Simulation summary

* HfTi2Mn8Zn (space group P3m1), tungsten at the manganese position (W_Mn) (next to 3 Hf, 6 Mn and 3 Ti), dopant: W, 12.5%: HSE06 DOS near E_F (about ±0.4 eV) 0.659 states/eV per atom
* Ta2TiNb3Pt2 (space group C2): SOGGA DOS near E_F (about ±0.4 eV) 0.852 states/eV per atom, E_mix (ref. Ta3Nb3Pt2 and Ti3Nb3Pt2, both R32) -9.484 meV/atom
* YRh2As2 (space group P4/nmm), neutral missing yttrium atom (V_Y), periodic cell with 30 atoms: r2SCAN DOS near E_F (about ±0.4 eV) 0.562 states/eV per atom
* Te3As4 (space group C2/m), neutral arsenic self-interstitial (As_i), periodic cell with 42 atoms: r2SCAN+D3(BJ) DOS near E_F (about ±0.4 eV) 0.305 states/eV per atom